When Al3AsSb2 (I-4m2) is calculated with DFT-PBEsol, the formation energy is -0.19 eV/atom.
When L10 ZnPd (P4/mmm) is calculated with PW91, the lowest optical phonon at the zone centre (negative if imaginary) is 148.8 cm⁻¹.
When InScN2 (P3m1) is calculated with PBE0, the computed smallest direct gap is 3.105 eV.
When Hg3S2Te (P3m1) (in the Cd3S2Te lattice) is calculated with Stillinger-Weber (force field), the bulk modulus is 56 GPa.
We ran WC on NiTi5BSi2 (Amm2) ((001)-plane biaxial strain: -1%) and found that its volume is 13.4 Å³/atom.
We ran DFT-PBE on HgMnTe2 (Cm) and found that its formation energy is -0.31 eV/atom.
When Zn6MgO7 (C2/m) (ε = +2.4% along [010], all other strain components zero) is calculated with rigid-ion Morse (force field), the energy relative to the unstrained cell is 5.259 meV/atom and the uniaxial stress, positive in tension is 7.466 GPa.
We ran rev-vdW-DF2 on SrAg2ZrSn2 (R3m) and found that its density of states within about 0.2 eV of the Fermi level is 0.208 states/eV per atom.